Computed values

DD-PBE0 on HSE06 geometries predicts that C on N's site next to Mg on B's site in BN (F-43m) (charge +1, spin 1/2, about C1 symmetry, nucleus: C with 3 B at 1.52 to 1.61 Å, 1 N at 1.56 Å and 1 Mg at 1.92 Å, part of the defect, 3.23 Å from the atom with the most spin) (remark: probably depends on the cell's size) has a ¹³C isotropic hyperfine parameter a_iso of -0.46 MHz, an axial component b of the carbon-13 hyperfine tensor (A∥ = a + 2b) of 2.55 MHz and a net spin within the atom's Voronoi cell of 0.018 electrons.
r²SCAN+rVV10 gives CO2 on GaN(0001) where each top Ga atom carries either OH (three in four) or H2O (one in four) (coverage 0.95 per nm², intact) (remark: the slab has an unscreened polarization field; the surface is metastable, as it has a lower form; at best metastable, as a reacted form is lower in r2SCAN+rVV10) a shortest H···O hydrogen-bond distance (surface O-H donor) of 2.08 Å and a largest change in C-O bond length on adsorption of 0.003 Å.
DFT-PBEsol predicts that F diffusion along the Σ13 (31-40)[0001] symmetric tilt grain boundary in hcp Ru (remark: the same calculation in r2SCAN missed its lab check) has a segregation energy relative to the most stable site in bulk Ru (negative = favourable) of -1.94 eV.
DFT-PBEsol gives substitutional Ta on the Au site at the 1/2⟨110⟩ 60° dislocation in Au (Fm-3m, No. 225) (Burgers vector 1/2⟨110⟩, line along ⟨110⟩, glide plane (111), one defect per 8.7 Å of line) (remark: the same calculation in r2SCAN missed its lab check in other metals; only the best place tried, as it's hardly bound or is repelled) a binding energy to the dislocation (positive = attractive) of -0.04 eV.
DFT-HSE06 gives a germanium monovacancy near the interface of SiO2 with the (001) face of germanium (4.9 Å into the Ge from interface 1, at a site bonded to 4 Ge) (remark: one site in one model; not converged with the cell's size; this method missed its lab check) a (-1/-2) charge transition level above the VBM of amorphous SiO2 of 3.67 eV and a (-1/-2) charge transition level below the CBM of amorphous SiO2 of 3.80 eV.
rev-vdW-DF2 gives SiHCl3* dissociation to SiCl3* + H* over Si-precovered, Si-terminated CoSi2(111) (16.1 adatoms/nm²) (1.12 nm² cell) (remark: this method missed its lab check on clean surfaces' barriers) an ETS − EIS, with the adsorbed reactant as initial state of 0.62 eV, a TS energy vs. gas-phase reactant of 0.26 eV and an ETS(covered) − ETS(clean), both relative to the gas phase of 0.04 eV.
r²SCAN+rVV10 predicts that one Ca atom on free-standing monolayer 1H-WSe2 with a vacancy of one W and three of its Se neighbours (cut from the upper face) (at its deepest site) has a signed height from the midplane of the layer, positive above of 0.74 Å, a net Bader charge of Ca of 1.42 e, a site-projected moment of Ca (Hirshfeld scheme) of 0.00 μ_B, a total spin moment M_tot of 0.0 μ_B, a shortest Ca–Se interatomic distance of 2.97 Å and a shortest Ca–W interatomic distance of 3.44 Å.
DFT-r2SCAN gives a Ga atom (bonded to 4 O; 3.93 Å from the defect) at an O vacancy holding one H (charge -1; as H on metal; the missing O was bonded to 4 Zn; nearest metals Zn at 1.9 Å, Zn at 2.0 Å, Zn at 2.1 Å, Zn at 2.2 Å and Zn at 3.4 Å) in amorphous Ga-Zn-O with Ga:Zn = 1:5 (remark: such values missed their lab check; a learned potential made the glass; it may ionize in a larger cell; metals trap two of the electrons, and in HSE06 such forms are almost never as stable as charge +1) a gallium-71 quadrupolar coupling C_Q of 12.7 MHz and a ηQ of 0.57.
HSE06 on r²SCAN geometries predicts that an O atom (bonded to 1 In, 1 Ga and 1 Zn; 2.96 Å from the defect) at an O vacancy (charge +2; the missing O was bonded to 2 Ga and 1 Zn; nearest metals Ga at 1.9 Å, Zn at 2.6 Å, Ga at 2.6 Å, Ga at 3.3 Å and Zn at 3.4 Å) in amorphous multicomponent oxide with In, Ga and Zn cations in a mole ratio of 1:3:2 (remark: such values missed their lab check; a learned potential made the glass) has a nuclear quadrupole coupling constant C_Q of ¹⁷O of 4.93 MHz.
PBEsol ΔSCF on r²SCAN+rVV10 geometries predicts that a C atom (in C2H5Zn; bonded to 2 H, C and Zn) of reacted ZnEt2 (split into C2H6OZn (with OH from the slab, on O) and C2H5 (on Ge)) on Ge(100)-(2×1) with one OH and one H coadsorbed on each dimer in a non-alternating arrangement along the row (coverage 0.78 per nm²) (remark: not checked against measurements; other products may be lower) has a ΔEB(C 1s) vs. C bonded to 2 H, C and Zn in the free ZnEt2 molecule of -1.12 eV.
ωB97M-V/SMD//B3LYP-D4 gives the aqueous reaction H2O + Sn(OH)3(OSnF3) → SnF3(OH) + Sn(OH)4 (undissociated molecules at 1 mol/L in pure water, no explicit solvent) (remark: checked against only a few measurements) a change in Gibbs energy on reaction at 25 °C of -9.1 kJ/mol and a reaction energy (electronic, no ZPE or thermal corrections) of 14.5 kJ/mol.
LAK on r²SCAN geometries predicts that Si3Ge (space group P-4m2) in which Ga replaces 1.56% of the Ge atoms (1.9×10²⁰ cm⁻³) (ordered alloy, periodic array of neutral dopants, at the undoped r2SCAN lattice, no spin-orbit coupling) (remark: not checked against measurements) has an EC at 0.33 of ΓZ minus E_CBM (undoped host) of 0.156 eV and a variation with doping of Ec − E_CBM for the valley at 0.33 of the way from Γ to Z of -0.003 eV.